Calculated properties

formula  space group  case  functional  result
SbCl$_3$  P6$_3$/mmc  -  HSE06+D3  calculated band gap 3.42 eV
half-Heusler LiCdAs  -  -  r2SCAN  volume 20.6 Å³ per atom
AcBiSe  I4/mmm  -  r2SCAN  volume 32.1 Å³ per atom
PbAs2O6  P-31m  -  HSE06  calculated band gap 3.86 eV
UBe$_{16}$C$_9$  P6$_3$/mmc  -  r2SCAN  formation energy -0.26 eV per atom
K$_2$NaBP$_2$  Immm  -  r²SCAN+rVV10  formation energy -0.48 eV per atom
TlCu3Se2  C2/m  -  r2SCAN  density 7.78 g/cm³; energy above competing phases 20 meV/atom; cohesive energy 3.38 eV/atom
CaAu3P2  P63/mmc  -  PBEsol  density 9.08 g/cm³; states at Fermi level 0.20 per eV per atom
Na$_3$PO$_2$S$_2$  P2$_1$/c  gap: G0W0  G₀W₀@r²SCAN  calculated least direct gap by G0W0, before the exciton 6.12 eV
Cs$_3$PO$_4$  Pnma  -  r2SCAN  electronic permittivity 2.70; lowest optical vibration at Γ 30 cm⁻¹; highest vibration at Γ, with the longitudinal shift 1034 cm⁻¹
HgInAlS$_4$  I$\bar{4}$  -  r2SCAN  formation energy -0.80 eV per atom
Ag$_2$MnCl$_4$  Cmmm  -  r²SCAN+U+rVV10  calculated band gap 2.01 eV